{"compound": "AuSiSrZn2", "space_group": "#44", "method": "r²SCAN", "electric field gradient V_zz at Au [×10²¹ V/m²]": 14.3, "electric field gradient asymmetry η at the gold nucleus": 0.96}
{"compound": "Be4SeTe3", "space_group": "#115", "method": "r2SCAN+SOC", "σ_a/τ (undoped, 900 K) [×10¹⁸ per Ω m s]": 1.6e-05, "intrinsic σ/τ along c at 900 K [×10¹⁸ per Ω m s]": 9.5e-06}
{"compound": "Br3Cu2Rb", "space_group": "#63", "system": "p-type conduction", "method": "HSE06+SOC", "remark": "The holes are so heavy that they may hop rather than move in bands, which the calculation assumes", "thermopower S with 1e+18 carriers/cm³ at 900 K [μV K⁻¹]": 843, "thermopower S with 1e+19 carriers/cm³ at 900 K [μV K⁻¹]": 645, "thermopower S with 1e+20 carriers/cm³ at 900 K [μV K⁻¹]": 447, "thermopower S with 1e+21 carriers/cm³ at 900 K [μV K⁻¹]": 249}
{"compound": "Cmc21 Bi2SiO5(100) on P31c Si3N4(10-10)", "method": "r2SCAN+rVV10 with HSE06 band edges", "remark": "this method missed its lab check", "electron barrier from the substrate into the film [eV]": -3.25}
{"compound": "AlCa2", "space_group": "#139", "method": "r²SCAN", "ρ × λ (worst axis) [×10⁻¹⁶ Ω m²]": 41.1}
{"compound": "AlInMnSe4", "space_group": "#82", "method": "r2SCAN+rVV10", "rms vibrational amplitude of manganese along a single axis at T = 0 K [Å]": 0.051, "rms vibrational amplitude of indium along a single axis at T = 0 K [Å]": 0.042, "rms vibrational amplitude of aluminum along a single axis at T = 0 K [Å]": 0.054, "rms vibrational amplitude of selenium along a single axis at T = 0 K [Å]": 0.046}
{"compound": "Mg2N3Ta", "space_group": "#12", "system": "point defect Tm_Mg, 4g site at (0, 0.34, 0), under growth conditions most favorable to the defect", "method": "r2SCAN with HSE06 band edges", "remark": "further charges may be stable", "formation energy in the 0 charge state with the Fermi level at the valence band maximum [eV]": 0.57}
{"compound": "LaScAu2Ga2", "space_group": "P-3m1", "method": "r²SCAN", "electric field gradient V_zz at Au [×10²¹ V/m²]": 22.3, "electric field gradient asymmetry η at the gold nucleus": 0.00, "Au quadrupolar coupling constant C_Q (absolute value) [MHz]": 295, "highest nuclear quadrupole resonance frequency of gold [MHz]": 148}